Simulation summary

hexagonal CuZn2Ge (space group P6_3/mmc, no. 194) by hybrid DFT (HSE06) => volume 16 Å³ per atom
tetragonal ordered W0.5Mo0.5Si2 (space group P4/nmm, no. 129) by PBEsol+DMFT => largest lasting moment of a d shell in the paramagnet 0.000 μB, largest instantaneous moment of a d shell 1.663 μB, mass enhancement of the quasiparticles 1.028